First-principles data

Formula & Symmetry & System & Functional & Computed E_gap [eV] \\
\hline
trigonal Sb4Se4BrCl3 & P3m1 & -2.4% uniaxial deformation along [1-100] & r2SCAN+D4 & 1.16 \\
trigonal VPt2S3Se3 & P3m1 & - & HISS & 0.00 \\
rhombohedral RbLi2SbBr6 & R-3 & - & DFT (PBEsol) & 2.88 \\
tetragonal VPd7 & I4/mmm & +2% uniaxial deformation along [110] & HISS & 0.00 \\
rhombohedral Hg2Zn3Se4Te & R3m & - & DFT (PBEsol) & 0.00 \\
triclinic Al2Si2S3O3 & P1 & - & HSE06 hybrid DFT & 3.51 \\
B3GaN4 & P3m1 & - & HSE06 hybrid DFT & 4.45 \\
tetragonal LaAuIn5 & P4/mmm & - & HISS+SOC & 0.00 \\
monoclinic InGa3Al2Sb6 & Cm & - & HSE06 hybrid DFT & 0.80 \\
fergusonite LuNbO4 & - & - & HSE06 hybrid DFT & 5.30 \\
tetragonal PdZn3 & I4/mmm & - & HSE03+SOC & 0.00 \\
orthorhombic Cd4SSe2Te & Pmm2 & - & DFT-LDA & 0.21 \\